{"compound": "amorphous In-Zn oxide (In:Zn = 2:1)", "system": "In atom (bonded to 5 O; 3.81 Å from the defect) at an O vacancy (charge 0; the missing O was bonded to 3 In and 1 Zn; nearest metals In at 1.7 Å, In at 2.2 Å, Zn at 2.3 Å, In at 2.7 Å and Zn at 3.4 Å)", "method": "DFT (r2SCAN)", "remark": "not checked against measurements; a learned potential made the glass; it may ionize in a larger cell; with the core hole its sign may differ", "initial-state In 1s binding energy relative to the average for indium in the defect-free film [eV]": -0.60, "change in the atom's initial-state In 1s binding energy on introducing the defect [eV]": -0.07}
{"compound": "amorphous indium gallium zinc oxide with an atomic ratio of In:Ga:Zn = 1:3:2", "system": "Zn atom (bonded to 4 O at 1.93 to 2.01 Å), quenched structure 6, no defects", "method": "HSE06 on r2SCAN geometries", "remark": "such values missed their lab check; a learned potential made the glass", "⁶⁷Zn quadrupolar coupling constant C_Q [MHz]": 13.4}
{"compound": "ZB GaAs", "system": "(Te_As + Va_Ga) complex, charge -1, spin 1/2, about Cs symmetry, nucleus: As with 3 Ga at 2.45 Å, with the most spin", "method": "PBEsol on HSE06 geometries", "remark": "sensitive to the k-mesh; rough, as it's sensitive to the k-mesh", "⁷⁵As NQCC [MHz]": 29.7}
{"compound": "a parallel bilayer of CdI2-type ZnCl2 on GaS in AbbA BcA stacking", "system": "sites lettered from the bottom, anions in capitals, strained to a common lattice", "method": "r2SCAN+rVV10", "remark": "not checked against measurements", "vertical distance between the nearest atomic planes of adjacent layers [angstrom]": 3.168, "out-of-plane potential difference (top minus bottom, in vacuum) [mV]": 75.5, "rigid-layer breathing mode frequency [cm⁻¹]": 33.2, "sheet density of electrons donated by the lower layer to the upper layer [×10¹² cm⁻²]": -1.78}
{"compound": "amorphous indium gallium zinc oxide with an atomic ratio of In:Ga:Zn = 4:1:1", "system": "defect-free", "method": "LAK ΔSCF on r2SCAN geometries", "remark": "such values missed their lab check; a learned potential made the glass", "shift of the mean BE(O 1s) − BE(In 3d) versus crystalline In2O3, maximum over 7 quenched samples [eV]": 0.14, "1σ scatter of the shift in mean BE(O 1s) − mean BE(In 3d) over 7 quenched structures [eV]": 0.07, "Δ⟨BE(O 1s) − BE(Zn 2p)⟩ vs crystalline ZnO, mean of 7 quenched samples [eV]": -0.51, "sample-minus-crystalline ZnO shift in the mean O 1s − Zn 2p binding-energy difference, min over 7 quenched samples [eV]": -0.70, "shift of the mean BE(O 1s) − BE(Zn 2p) versus crystalline ZnO, maximum over 7 quenched samples [eV]": -0.42, "1σ scatter of the shift in mean BE(O 1s) − mean BE(Zn 2p) over 7 quenched structures [eV]": 0.09}
{"compound": "amorphous In-Ga-Zn oxide (In:Ga:Zn = 5:1:3)", "system": "In atom (bonded to 5 O; to 6 O without the defect; 2.64 Å from the defect) at an O vacancy (charge +2; the missing O was bonded to 3 In and 1 Zn; nearest metals Zn at 2.1 Å, In at 2.5 Å, In at 2.6 Å, In at 2.8 Å and Zn at 3.1 Å)", "method": "HSE06 on r2SCAN geometries", "remark": "such values missed their lab check, which had only other elements; a learned potential made the glass; includes a lasting rearrangement of the glass", "¹¹⁵In quadrupolar coupling constant C_Q [MHz]": -266}
{"compound": "ferroelectric orthorhombic HfO2", "system": "(Ti_Hf + H_i) complex, charge 0, spin 1/2, about C1 symmetry, nucleus: Ti with 7 O at 2.08 to 2.34 Å and 1 H at 2.30 Å, part of the defect and with the most spin", "method": "r2SCAN on HSE06 geometries", "remark": "transition-metal guests' couplings missed their lab check; much of the isotropic part may be the PAW potential's error; the electron may be partly the host's own; the orbital term is left out, and may be large; in a test radical the isotropic part was over 25% off the all-electron value", "A_iso(⁴⁷Ti) [MHz]": 26.1}
{"compound": "bare 4H-SiC(11-20)", "system": "C atom (in C5H7O2; bonded to O and 3 C; one of 2 alike) of reacted acetylacetone (enol) (split into C5H7O2 (on C and Si) and H (on C)), coverage 0.93 per nm²", "method": "HSE06 ΔSCF on r2SCAN+rVV10 geometries", "remark": "not checked against measurements; other products may be lower", "C 1s BE shift vs. C bound to O and 2 C in Hacac vapor, r(C–O) 1.25 Å, r(C–C) 1.43–1.50 Å [eV]": -1.88}
{"compound": "fluorinated monoclinic HfO2(-111), with 18.3 F per nm²", "system": "reaction Hf* + 4 F* + H(Me2amd)(g) → Hf vacancy + HfF3(Me2amd)(g) + HF(g) (Me2amd = N,N'-dimethylacetamidinate) at a top Hf atom (originally bonded to 6 F; already out on the surface, 6.3 Å from its lattice site), in a rebuilt form of the surface, 1.31 nm² cell", "method": "RPBE//r2SCAN+rVV10", "remark": "r2SCAN+rVV10 missed its lab check on which materials etch; the surface has many rebuilt forms, and lower ones may exist; the surface is metastable, as it has a lower form", "overall reaction energy, normalized per atom removed [eV]": 1.36}
{"compound": "protonolysis reaction Al(CH3O)2Cl(g) + CH3OH(g) → Al(CH3O)3(g) + HCl(g)", "method": "CCSD(T)//ωB97X-D3(BJ)", "enthalpy change of the reaction at 298 K [kJ mol⁻¹]": 23.8}
{"compound": "reaction Al(CH3CH(CH2)CH3)3* → Al(CH3CH(CH2)CH3)2* + CH3CH(CH2)CH3* on Al/Sc-terminated Al3Sc(111) precovered with 5.4 I per nm²", "system": "slab area 2.03 × 10⁻¹⁴ cm² per cell", "method": "harmonic transition-state theory on rev-vdW-DF2", "remark": "this method missed its lab check on clean surfaces' barriers; the saddle has no imaginary mode on a rigid slab; any barrier to entering the layer is left out; may be too fast, as any rise to the separated fragments isn't counted", "decadic logarithm of the reactive sticking coefficient at 300 °C in the absence of blocking by the layer": -8.3}
{"compound": "SiO2 layer on the 4H-SiC(1-100) surface", "system": "C on Si's site (charge +1; spin moment 1 μB; 2.3 Å into the 4H-SiC from the interface; nearest its centre are C at 0.0 Å, C at 1.5 Å and C at 1.5 Å) in a stack", "method": "PBEsol on HSE06 geometries", "remark": "atoms' shifts narrowly missed their lab check; one small model of the interface", "defect-induced chemical shift of the silicon 2p binding energy (initial state, one atom, highest value among 3 environments at 2.8 Å from the defect centre) [eV]": 0.70, "defect-induced initial-state C 1s core-level shift for one atom 2.9 Å from the defect center [eV]": 0.44, "defect-induced initial-state Si 2p core-level shift for one atom 2.9 Å from the defect center [eV]": 0.64, "defect-induced Si 2p core-level binding energy shift (initial-state approximation, mean of 2 atoms at 3.0 Å from the defect centre) [eV]": 0.59, "defect-induced initial-state Si 2p core-level shift for one atom 3.1 Å from the defect center [eV]": 0.62, "defect-induced initial-state O 1s core-level shift for one atom 3.2 Å from the defect center [eV]": 0.56}